Simulation summary

Task: estimate the LC-ωPBE result for Si2Ge3C3 (Cm) (remark: doubtful: it includes the strain energy of another functional's geometry).
Answer: energy of mixing from Si5C3 and Ge5C3 in the I-42m structure 54.13 meV/atom